## Th₃C₂O in Immm
r2SCAN results
total magnetic moment per atom: 0.00 μB per atom